{"formula": "Ti10Si3As3", "sg": "P-62m", "xc": "r2SCAN", "electrons per atom (filled shells, As 4p)": 3.8, "band centre from the Fermi level (filled shells, As 4p) [eV]": -4.48}
{"formula": "monoclinic RhIr3Ge4", "sg": "Pm", "xc": "r2SCAN", "electrons per atom (filled shells, Rh 4d)": 8.4, "band centre from the Fermi level (filled shells, Rh 4d) [eV]": -2.66, "electrons per atom (filled shells, Ir 5d)": 8.1, "band centre from the Fermi level (filled shells, Ir 5d) [eV]": -2.95, "electrons per atom (filled shells, Ge 4s)": 1.4, "band centre from the Fermi level (filled shells, Ge 4s) [eV]": -9.27}
{"formula": "monoclinic NiSn3F9", "sg": "Cc", "xc": "r2SCAN+U", "electrons per atom (filled shells, F 2p)": 5.6, "band centre from the valence band top (filled shells, F 2p) [eV]": -4.69}
{"formula": "tetragonal K4TlI5", "sg": "I4/mmm", "xc": "r2SCAN+rVV10", "electrons per atom (filled shells, K 3p)": 6.0, "band centre from the valence band top (filled shells, K 3p) [eV]": -13.12, "electrons per atom (filled shells, Tl 6s)": 2.0, "band centre from the valence band top (filled shells, Tl 6s) [eV]": -4.02, "electrons per atom (filled shells, Tl 6p)": 1.0, "electrons per atom (filled shells, I 5p)": 5.6}
{"formula": "In7Cl9", "sg": "Pa-3", "xc": "r2SCAN+rVV10", "electrons per atom (filled shells, In 5s)": 1.7, "band centre from the valence band top (filled shells, In 5s) [eV]": -2.49, "electrons per atom (filled shells, In 5p)": 0.9, "electrons per atom (filled shells, Cl 3p)": 5.4, "band centre from the valence band top (filled shells, Cl 3p) [eV]": -3.15}
{"formula": "Ca2Pt4Al3Ge", "sg": "P-4m2", "xc": "r2SCAN", "electrons per atom (filled shells, Pt 5d)": 9.1, "band centre from the Fermi level (filled shells, Pt 5d) [eV]": -3.95, "electrons per atom (filled shells, Al 3p)": 2.3, "band centre from the Fermi level (filled shells, Al 3p) [eV]": -3.59, "electrons per atom (filled shells, Ge 4s)": 1.4, "band centre from the Fermi level (filled shells, Ge 4s) [eV]": -9.15}
{"formula": "orthorhombic Sr5GeSb2", "sg": "Pnma", "xc": "r2SCAN+rVV10", "electrons per atom (filled shells, Ge 4s)": 1.7, "band centre from the valence band top (filled shells, Ge 4s) [eV]": -6.93, "electrons per atom (filled shells, Ge 4p)": 4.4, "band centre from the valence band top (filled shells, Ge 4p) [eV]": -0.52, "electrons per atom (filled shells, Sb 5s)": 1.8, "band centre from the valence band top (filled shells, Sb 5s) [eV]": -8.23}
{"formula": "tetragonal La2Ni3AlGe4", "sg": "P-4m2", "xc": "r2SCAN", "electrons per atom (filled shells, Al 3p)": 2.1, "band centre from the Fermi level (filled shells, Al 3p) [eV]": -4.47, "electrons per atom (filled shells, Ge 4s)": 1.3, "band centre from the Fermi level (filled shells, Ge 4s) [eV]": -8.94, "electrons per atom (filled shells, Ge 4p)": 3.0, "band centre from the Fermi level (filled shells, Ge 4p) [eV]": -3.30}